Crystal; Case; Method; Remark; Result
oxygen atom at a regular site near the amorphous HfO₂/amorphous In₃GaZn₂O₈ interface; 3.4 Å into the amorphous HfO2 from interface 1, total charge +1, reaction: among the atoms of O-H, a step that breaks O-H and forms Zn-O and O-H; r2SCAN + harmonic transition-state theory; "one path at one site in one model; a more direct path may be much lower; may include a change elsewhere in the stack; only H's modes are counted; no tunnelling; not checked against measurements"; "kinetic isotope effect on the forward rate, hydrogen over deuterium (at 125 °C) 3.7; kinetic isotope effect on the forward rate, hydrogen over deuterium (at 400 °C) 2.3; kinetic isotope effect on the reverse rate, hydrogen over deuterium (at 125 °C) 3.9; kinetic isotope effect on the reverse rate, hydrogen over deuterium (at 400 °C) 2.5"
an O vacancy near the interface of SiO2 on Si0.75Ge0.25(001) strained to Si; 2.0 Å into the amorphous SiO2 from interface 1, total charge 0, reaction: Si-Si + H2 → Si-H + H-Si; r2SCAN + harmonic transition-state theory; "one path at one site in one model; may include a change elsewhere in the stack; the reactants have a lower arrangement; only H's modes are counted; no tunnelling; not checked against measurements"; "kinetic isotope effect on the forward rate, hydrogen over deuterium (at 125 °C) 2.3; kinetic isotope effect on the forward rate, hydrogen over deuterium (at 400 °C) 2.2"
intact Zn–O bond near the amorphous HfO₂/amorphous InGaZn₄O₇ interface; 0.2 Å into the amorphous HfO2 from interface 1, total charge 0, reaction: Zn-O + H2 → Zn-H + H-O; r2SCAN + harmonic transition-state theory; "one path at one site in one model; an end point may not be fully relaxed; the reactants have a lower arrangement; only H's modes are counted; no tunnelling; not checked against measurements"; "kinetic isotope effect on the forward rate, hydrogen over deuterium (at 125 °C) 2.5; kinetic isotope effect on the forward rate, hydrogen over deuterium (at 400 °C) 2.1"
intact Ga–O bond near the amorphous Al₂O₃/amorphous InGaZnO₄ interface; 1.1 Å into the amorphous InGaZnO4 from interface 2, total charge 0, reaction: Ga-O + H2 → Ga-H + H-O; r2SCAN + harmonic transition-state theory; "one path at one site in one model; may include a change elsewhere in the stack; the bonds that change differ from those named; only H's modes are counted; no tunnelling; not checked against measurements"; "kinetic isotope effect on the forward rate, hydrogen over deuterium (at 125 °C) 2.3; kinetic isotope effect on the forward rate, hydrogen over deuterium (at 400 °C) 2.0; kinetic isotope effect on the reverse rate, hydrogen over deuterium (at 125 °C) 2.6; kinetic isotope effect on the reverse rate, hydrogen over deuterium (at 400 °C) 1.9"
a regular Si-Si bond near the interface of nitrided SiO2 on Si(001); 1.2 Å into the Si from interface 1, total charge 0, reaction: Si-Si + H2S → Si-SH + H-Si; r2SCAN + harmonic transition-state theory; "one path at one site in one model; only H's modes are counted; no tunnelling; not checked against measurements"; "kinetic isotope effect on the forward rate, hydrogen over deuterium (at 125 °C) 2.6; kinetic isotope effect on the forward rate, hydrogen over deuterium (at 400 °C) 2.0; kinetic isotope effect on the reverse rate, hydrogen over deuterium (at 125 °C) 1.8; kinetic isotope effect on the reverse rate, hydrogen over deuterium (at 400 °C) 1.6"
near-interface Si dangling bond with three C back-bonds at nitrided SiO₂ on polar-face 4H-SiC; 0.7 Å into the 4H-SiC from interface 1, the Si face, (0001), of 4H-SiC against nitrided SiO2, total charge +1, reaction: Si-H + H on an anion → bare Si + H2; r2SCAN + harmonic transition-state theory; "one path at one site in one model; only H's modes are counted; no tunnelling; the same calculation in HSE06 missed its lab check"; "kinetic isotope effect on the forward rate, hydrogen over deuterium (at 125 °C) 3.6; kinetic isotope effect on the forward rate, hydrogen over deuterium (at 400 °C) 2.2"
oxygen atom at a regular site near the amorphous Al₂O₃/amorphous InGa₃Zn₂O₈ interface; 0.7 Å into the amorphous Al2O3 from interface 1, total charge +1, reaction: O-H → H on another O, sought towards the channel's middle; r2SCAN + harmonic transition-state theory; "one path at one site in one model; the reactants have a lower arrangement; only H's modes are counted; no tunnelling; not checked against measurements"; "kinetic isotope effect on the forward rate, hydrogen over deuterium (at 125 °C) 4.0; kinetic isotope effect on the forward rate, hydrogen over deuterium (at 400 °C) 2.5"
silicon dangling bond with two Si neighbors and one O neighbor, near the interface between Si(001) and Al₂O₃; 0.6 Å into the Si from interface 2, the lower (001) face of Si against Al2O3, total charge +1, reaction: Si-H + H on an anion → bare Si + H2; r2SCAN + harmonic transition-state theory; "one path at one site in one model; the reactants have a lower arrangement; only H's modes are counted; no tunnelling; the same calculation in HSE06 missed its lab check"; "kinetic isotope effect on the forward rate, hydrogen over deuterium (at 125 °C) 2.6; kinetic isotope effect on the forward rate, hydrogen over deuterium (at 400 °C) 1.9"